Computed values

Q: What does hybrid DFT (HSE06) give for BAl3P3Sb [P3m1]?
A: The calculated band gap is 0.00 eV.

Q: What does MACE-MPA-0 (machine-learned potential) give for Ba₂PdCu [R3m]?
A: The lowest zone-center optical phonon frequency (negative if imaginary) is 47.39 cm⁻¹.

Task: estimate the BLYP result for LaZnSbN [R3m].
Answer: volume 24.8 Å^3/atom

Q: What does DFT (PBEsol) give for Be₂Zn₃Se₄Te [R3m] (-1% biaxial strain parallel to (112̄0)) (remark: without LO-TO splitting)?
A: The maximum zone-center phonon frequency (no LO-TO splitting) is 551 cm⁻¹.